Computed values

The (001) surface plane of La9Ga4 [I4/m] (d_slab = 7.6 Å) was studied in HSE12s, where its calculated VBM–CBM gap equals 0.00 eV.
The (001) surface plane of SrFeN2 [P21/c] (d_slab = 12.3 Å) was studied in PBEsol, where its calculated VBM–CBM gap equals 0.00 eV.
Within r2SCAN, the (101) surface plane of Zr4GeSi [P4/mcc] (d_slab = 4.1 Å) is found to have a calculated VBM–CBM gap of 0.00 eV.
Within vdW-DF-cx, Sr2O5I [C2] is found to have a calculated VBM–CBM gap of 0.00 eV.
A (001)-oriented film of La2Rh2Zn (film thickness ~12 Å, plane indexed on the ordered lattice, Pt replacing the outermost Rh atoms) was studied in LDA, where its calculated VBM–CBM gap equals 0.00 eV.
A 2D slab of Re2SSeTe2 [P-1] (number of layers: 2) was studied in HISS, where its calculated VBM–CBM gap equals 1.62 eV.
Within r2SCAN, a (110)-oriented film of PtAg3Zn4 (thickness: approx. 8 Å) is found to have a calculated VBM–CBM gap of 0.00 eV.
Within HISS, a (100)-oriented film of RuAl8 (around 13 Å thick, {110} surface in the parent cubic setting, substitutional Ga on the outermost Al sites) is found to have a calculated VBM–CBM gap of 0.00 eV.